{"compound": "Si0.5Ge0.5(100)-(2×1):Cl (one Cl per dimer atom)", "system": "etch step (*Ge)2(*SiCl)GeCl + HCl(g) → (*Ge)(*SiCl)GeCl2 + *GeH (HCl breaking the Ge-Ge back bond), reacting Ge initially bonded to Cl (2.16 Å), Ge (2.44 Å), Ge (2.45 Å) and Si (2.47 Å), breaking the 2.45 Å bond, cell area 1.22 nm²", "method": "transition-state theory on HSE06-D3(BJ)//r2SCAN+rVV10 with a ωB97M-V cluster correction", "remark": "r2SCAN+rVV10 missed its lab check on barriers; a lower path may exist; one random arrangement of the alloy", "base-10 logarithm of the reaction rate in s⁻¹ per unoccupied site, starting from the gaseous reactant at 1 Torr and 25 °C": -29.1, "base-10 logarithm of the reaction rate in s⁻¹ per unoccupied site, starting from the gaseous reactant at 1 Torr and 250 °C": -15.4, "base-10 logarithm of the reaction rate in s⁻¹ per unoccupied site, starting from the gaseous reactant at 1 Torr and 600 °C": -8.0, "decadic logarithm of the barrier-crossing rate constant in s⁻¹ from the adsorbed state at 25 °C": -22.7}
{"compound": "(10-10) face of AlN with all outermost Al singly NH2-terminated and all outermost N singly H-terminated", "system": "reaction NH2* + H2S → SH* + NH3 (surface group's replacement), 0.93 nm² supercell", "method": "transition-state theory on RPBE//r2SCAN+rVV10", "remark": "not checked against measurements", "base-10 logarithm of the forward reaction rate (s⁻¹ per vacant site) for the gaseous reactant at 1 Torr and 100 °C": -18.3, "base-10 logarithm of the forward reaction rate (s⁻¹ per vacant site) for the gaseous reactant at 1 Torr and 200 °C": -14.1, "base-10 logarithm of the forward reaction rate (s⁻¹ per vacant site) for the gaseous reactant at 1 Torr and 300 °C": -11.4, "base-10 logarithm of the forward reaction rate (s⁻¹ per vacant site) for the gaseous reactant at 1 Torr and 400 °C": -9.4}
{"compound": "clean strained Ge(001)-(2×1), ε_∥ = −3.0%", "system": "reaction SiH2Cl2(g) → SiHCl2* + H* (dissociative adsorption) at the two atoms of one dimer (bare Ge and bare Ge), 2.41 nm² surface cell", "method": "transition-state theory on HSE06-D3(BJ)//r2SCAN+rVV10", "remark": "r2SCAN+rVV10 missed its lab check on barriers", "log₁₀ of the rate of crossing the barrier from the gas, per free site, in s⁻¹, at p = 1 Torr and T = 300 °C": 0.5, "log₁₀ of the rate of crossing the barrier from the gas, per free site, in s⁻¹, at p = 1 Torr and T = 400 °C": 0.6, "log₁₀ of the rate of crossing the barrier from the gas, per free site, in s⁻¹, at p = 1 Torr and T = 500 °C": 0.8, "log k (base 10, s⁻¹) referenced to the adsorbed state, T = 300 °C": 6.4, "log k (base 10, s⁻¹) referenced to the adsorbed state, T = 400 °C": 7.2, "log k (base 10, s⁻¹) referenced to the adsorbed state, T = 500 °C": 7.8}
{"compound": "otherwise clean GaN(10-10)", "system": "reaction H2(g) + CH3* → H* + CH4(g) (exchange with a surface group; the molecule's H atom bonds to the surface group's C atom, and the rest of the molecule stays on the surface) at a surface Ga atom, a neighbouring N bears H, 1.32 nm² cell", "method": "transition-state theory on HSE06-D3(BJ)//r2SCAN+rVV10", "remark": "not checked against measurements", "log₁₀ of the rate of crossing the barrier from the gas, per free site, in s⁻¹, at p = 1 Torr and T = 700 °C": -2.1, "log₁₀ of the rate of crossing the barrier from the gas, per free site, in s⁻¹, at p = 1 Torr and T = 900 °C": -1.2, "log₁₀ of the rate of crossing the barrier from the gas, per free site, in s⁻¹, at p = 1 Torr and T = 1100 °C": -0.5}
{"compound": "α-cristobalite SiO2(101) with 4.9 Q3 silanols per nm²", "system": "etch step (*O)3SiH + H2O(g) → (*O)2SiH(OH) + *OH (H2O breaking the Si-O back bond), 1.63 nm² surface cell", "method": "transition-state theory on ωB97M-V//r2SCAN+rVV10 with a CCSD(T) cluster correction", "remark": "r2SCAN+rVV10 missed its lab check on barriers", "log10 of the rate per vacant site in s⁻¹ for barrier crossing from the gas phase, 1 Torr and 25 °C": -20.9, "log10 of the rate per vacant site in s⁻¹ for barrier crossing from the gas phase, 1 Torr and 250 °C": -11.1, "log10 of the rate per vacant site in s⁻¹ for barrier crossing from the gas phase, 1 Torr and 600 °C": -5.7, "common logarithm of the elementary-step rate constant in s⁻¹ at 25 °C, referenced to the adsorbed state": -20.1, "common logarithm of the elementary-step rate constant in s⁻¹ at 250 °C, referenced to the adsorbed state": -6.3, "common logarithm of the elementary-step rate constant in s⁻¹ at 600 °C, referenced to the adsorbed state": 1.0}
{"compound": "otherwise H-terminated Si(110)", "system": "reaction Ge2H6(g) → GeH3* + GeH3* (dissociative adsorption) at two bonded surface atoms (bare Si and bare Si), 1.25 nm² surface cell", "method": "transition-state theory on RPBE//r2SCAN+rVV10", "remark": "r2SCAN+rVV10 missed its lab check on barriers", "log₁₀ of the rate of crossing the barrier from the gas, per free site, in s⁻¹, at p = 1 Torr and T = 400 °C": -2.9, "log₁₀ of the rate of crossing the barrier from the gas, per free site, in s⁻¹, at p = 1 Torr and T = 600 °C": -1.8, "log₁₀ of the rate of crossing the barrier from the gas, per free site, in s⁻¹, at p = 1 Torr and T = 800 °C": -1.0, "log₁₀ of the rate of crossing the barrier from the gas, per free site, in s⁻¹, at p = 1 Torr and T = 1000 °C": -0.5}
{"compound": "bare monoclinic HfO2(001)", "system": "etch step *Hf + *OH + HF(g) → *Hf-F + H2O(g) (HF turning OH into H2O; once the site has reacted with 1 HF), 1.06 nm² cell", "method": "transition-state theory on rev-vdW-DF2//r2SCAN+rVV10", "remark": "not checked against measurements; a lower path may exist; the products lie above the transition state; the surface is metastable, as it has a lower form", "log10 of the rate per vacant site in s⁻¹ for barrier crossing from the gas phase, 1 Torr and 250 °C": 3.3, "log10 of the rate per vacant site in s⁻¹ for barrier crossing from the gas phase, 1 Torr and 600 °C": 3.0, "common logarithm of the elementary-step rate constant in s⁻¹ at 25 °C, referenced to the adsorbed state": 3.5, "common logarithm of the elementary-step rate constant in s⁻¹ at 250 °C, referenced to the adsorbed state": 7.5, "common logarithm of the elementary-step rate constant in s⁻¹ at 600 °C, referenced to the adsorbed state": 9.7}
{"compound": "GaF3(01-12) slab at its fivefold-coordinated site", "system": "ligand transfer F* + SiCl4 → Cl* + SiFCl3, which hands Cl to a top Ga atom (originally bonded to 5 F), 2.01 nm² surface cell", "method": "transition-state theory on rev-vdW-DF2//r2SCAN+rVV10", "remark": "r2SCAN+rVV10 missed its lab check on barriers", "log10 of the rate per vacant site in s⁻¹ for barrier crossing from the gas phase, 1 Torr and 150 °C": 1.3, "log10 of the rate per vacant site in s⁻¹ for barrier crossing from the gas phase, 1 Torr and 250 °C": 1.1, "log10 of the rate per vacant site in s⁻¹ for barrier crossing from the gas phase, 1 Torr and 350 °C": 1.0, "common logarithm of the elementary-step rate constant in s⁻¹ at 150 °C, referenced to the adsorbed state": 7.2, "common logarithm of the elementary-step rate constant in s⁻¹ at 250 °C, referenced to the adsorbed state": 8.1, "common logarithm of the elementary-step rate constant in s⁻¹ at 350 °C, referenced to the adsorbed state": 8.7}
{"compound": "monolayer MoS2, with one top S in 16 missing", "system": "etch step SOCl2(g) → Cl (on 3 Mo) + SOCl (near the surface, with no covalent bond to it) (SOCl2 breaking its S-Cl bond), 1.40 nm² surface cell", "method": "transition-state theory on rev-vdW-DF2//r2SCAN+rVV10", "remark": "not checked against measurements; the path was followed in a higher electronic state", "base-10 logarithm of the reaction rate in s⁻¹ per unoccupied site, starting from the gaseous reactant at 1 Torr and 250 °C": 3.2, "base-10 logarithm of the reaction rate in s⁻¹ per unoccupied site, starting from the gaseous reactant at 1 Torr and 600 °C": 2.6, "decadic logarithm of the barrier-crossing rate constant in s⁻¹ from the adsorbed state at 25 °C": 10.2, "decadic logarithm of the barrier-crossing rate constant in s⁻¹ from the adsorbed state at 250 °C": 11.1, "decadic logarithm of the barrier-crossing rate constant in s⁻¹ from the adsorbed state at 600 °C": 11.5}
{"compound": "H/Si(001)-(2×1) with one subsurface C atom under the active site", "system": "reaction GeH4(g) + H* → GeH3* + H2(g) (exchange with a surface group; the molecule's Ge atom gives one of its own H atoms to the leaving group, and takes the surface's) at a surface Si atom, 2.36 nm² surface cell", "method": "transition-state theory on ωB97M-V//r2SCAN+rVV10", "remark": "not checked against measurements", "log₁₀ of the rate of crossing the barrier from the gas, per free site, in s⁻¹, at p = 1 Torr and T = 400 °C": -9.9, "log₁₀ of the rate of crossing the barrier from the gas, per free site, in s⁻¹, at p = 1 Torr and T = 600 °C": -6.4, "log₁₀ of the rate of crossing the barrier from the gas, per free site, in s⁻¹, at p = 1 Torr and T = 800 °C": -4.1, "log₁₀ of the rate of crossing the barrier from the gas, per free site, in s⁻¹, at p = 1 Torr and T = 1000 °C": -2.6, "log k (base 10, s⁻¹) referenced to the adsorbed state, T = 400 °C": -2.6, "log k (base 10, s⁻¹) referenced to the adsorbed state, T = 600 °C": 1.2}
{"compound": "clean anatase TiO2(101)", "system": "ligand transfer O* + SOCl2 → O-SOCl* + Cl*, which hands Cl to a top Ti atom (originally bonded to 5 O), 1.55 nm² surface cell", "method": "transition-state theory on HSE06-D3(BJ)//r2SCAN+rVV10", "remark": "not checked against measurements", "log10 of the rate per vacant site in s⁻¹ for barrier crossing from the gas phase, 1 Torr and 150 °C": 3.9, "log10 of the rate per vacant site in s⁻¹ for barrier crossing from the gas phase, 1 Torr and 250 °C": 3.2, "log10 of the rate per vacant site in s⁻¹ for barrier crossing from the gas phase, 1 Torr and 350 °C": 2.8, "common logarithm of the elementary-step rate constant in s⁻¹ at 150 °C, referenced to the adsorbed state": 5.8, "common logarithm of the elementary-step rate constant in s⁻¹ at 250 °C, referenced to the adsorbed state": 7.0, "common logarithm of the elementary-step rate constant in s⁻¹ at 350 °C, referenced to the adsorbed state": 7.9}
{"compound": "clean Ge(001) 2×1", "system": "reaction SiH3CH3(g) → SiH2CH3* + H* (dissociative adsorption; SiH2CH3 goes to the Ge atom and H to the B atom) at the two atoms of one dimer (bare Ge and bare B), 2.56 nm² surface cell", "method": "transition-state theory on r2SCAN+rVV10", "remark": "this method missed its lab check on barriers; a barrierless path may exist; a higher saddle may lie on the way; a lower path may exist; the saddle covers only a later part of the step; the saddle may be that of another motion", "log₁₀ of the rate of crossing the barrier from the gas, per free site, in s⁻¹, at p = 1 Torr and T = 500 °C": 4.7, "log10 of the rate constant in s⁻¹ from the start of the path at 300 °C": 11.9, "log10 of the rate constant in s⁻¹ from the start of the path at 400 °C": 12.0, "log10 of the rate constant in s⁻¹ from the start of the path at 500 °C": 12.1}
{"compound": "LaF3(0001)", "system": "ligand transfer F* + SiCl4 → Cl* + SiFCl3, which hands Cl to a top La atom (originally bonded to 9 F; already with 1 Cl in place of as many F), 1.33 nm² cell", "method": "transition-state theory on r2SCAN+rVV10", "remark": "this method missed its lab check on barriers; other bonds change too; the barrier may be largely the molecule's release from another site", "log10 of the rate per vacant site in s⁻¹ for barrier crossing from the gas phase, 1 Torr and 150 °C": 2.9, "log10 of the rate per vacant site in s⁻¹ for barrier crossing from the gas phase, 1 Torr and 250 °C": 2.6, "log10 of the rate per vacant site in s⁻¹ for barrier crossing from the gas phase, 1 Torr and 350 °C": 2.4, "common logarithm of the elementary-step rate constant in s⁻¹ at 150 °C, referenced to the adsorbed state": 7.1, "common logarithm of the elementary-step rate constant in s⁻¹ at 250 °C, referenced to the adsorbed state": 8.1, "common logarithm of the elementary-step rate constant in s⁻¹ at 350 °C, referenced to the adsorbed state": 8.7}
{"compound": "clean InN(0001) 2x2, In adatom model", "system": "reaction SiH4(g) → SiH3* + H* (dissociative adsorption; SiH3 goes to the In adatom and H to the In rest atom) at an adatom and the nearest rest atom (bare In and bare In), 1.30 nm² surface cell", "method": "transition-state theory on RPBE//r2SCAN+rVV10", "remark": "r2SCAN+rVV10 missed its lab check on barriers; its electronic state is in doubt; other bonds change too", "log₁₀ of the rate of crossing the barrier from the gas, per free site, in s⁻¹, at p = 1 Torr and T = 400 °C": -1.0, "log₁₀ of the rate of crossing the barrier from the gas, per free site, in s⁻¹, at p = 1 Torr and T = 550 °C": -0.4, "log₁₀ of the rate of crossing the barrier from the gas, per free site, in s⁻¹, at p = 1 Torr and T = 700 °C": 0.1}
{"compound": "clean GaAs(001)-β2(2×4)", "system": "reaction GaCl3(g) → GaCl2* + Cl* (dissociative adsorption; GaCl2 goes to the Ga atom and Cl to the As atom) at a threefold atom at the trench's edge and the dimer atom that it bears (bare Ga and bare As), 2.55 nm² surface cell", "method": "transition-state theory on RPBE//r2SCAN+rVV10", "remark": "r2SCAN+rVV10 missed its lab check on barriers; one fragment hasn't reached its own site", "log₁₀ of the rate of crossing the barrier from the gas, per free site, in s⁻¹, at p = 1 Torr and T = 400 °C": -6.7, "log₁₀ of the rate of crossing the barrier from the gas, per free site, in s⁻¹, at p = 1 Torr and T = 550 °C": -5.1, "log₁₀ of the rate of crossing the barrier from the gas, per free site, in s⁻¹, at p = 1 Torr and T = 700 °C": -4.0, "log k (base 10, s⁻¹) referenced to the adsorbed state, T = 400 °C": 0.3, "log k (base 10, s⁻¹) referenced to the adsorbed state, T = 550 °C": 2.6, "log k (base 10, s⁻¹) referenced to the adsorbed state, T = 700 °C": 4.3}
{"compound": "β-Si3N4(0001) bearing 6.0 NH2 groups and 6.0 NH groups per nm²", "system": "reaction N-H* + SiH3(NSi2H6) → N-SiH3* + disilazane (first ligand exchange), 1.50 nm² surface cell", "method": "transition-state theory on ωB97M-V//r2SCAN+rVV10 with a CCSD(T) cluster correction", "remark": "r2SCAN+rVV10 missed its lab check on barriers; a higher saddle may lie on the way; a lower path may exist", "log₁₀ of the rate of crossing the barrier from the gas, per free site, in s⁻¹, at p = 1 Torr and T = 100 °C": -8.8, "log₁₀ of the rate of crossing the barrier from the gas, per free site, in s⁻¹, at p = 1 Torr and T = 200 °C": -7.1, "log₁₀ of the rate of crossing the barrier from the gas, per free site, in s⁻¹, at p = 1 Torr and T = 300 °C": -5.9, "log₁₀ of the rate of crossing the barrier from the gas, per free site, in s⁻¹, at p = 1 Torr and T = 400 °C": -5.1, "log k (base 10, s⁻¹) referenced to the adsorbed state, T = 100 °C": -3.4, "log k (base 10, s⁻¹) referenced to the adsorbed state, T = 200 °C": -0.3}
{"compound": "hydroxylated monoclinic ZrO2(-111), with 4.5 bridging OH per nm²", "system": "reaction O-H* + InMe3 → O-InMe2* + CH4 (first ligand exchange), 1.33 nm² supercell", "method": "transition-state theory on RPBE//r2SCAN+rVV10", "remark": "r2SCAN+rVV10 missed its lab check on barriers", "base-10 logarithm of the forward reaction rate (s⁻¹ per vacant site) for the gaseous reactant at 1 Torr and 300 °C": -4.9, "base-10 logarithm of the forward reaction rate (s⁻¹ per vacant site) for the gaseous reactant at 1 Torr and 400 °C": -4.2}
{"compound": "(001) SnF4", "system": "ligand transfer F* + Al(CH3)3 → CH3* + AlF(CH3)2, which hands CH3 to a top Sn atom (originally bonded to 6 F), 1.65 nm² surface cell", "method": "transition-state theory on RPBE//r2SCAN+rVV10", "remark": "r2SCAN+rVV10 missed its lab check on barriers; a higher saddle may lie on the way; a lower path may exist", "log10 of the rate per vacant site in s⁻¹ for barrier crossing from the gas phase, 1 Torr and 150 °C": -11.9, "log10 of the rate per vacant site in s⁻¹ for barrier crossing from the gas phase, 1 Torr and 250 °C": -9.9, "log10 of the rate per vacant site in s⁻¹ for barrier crossing from the gas phase, 1 Torr and 350 °C": -8.4}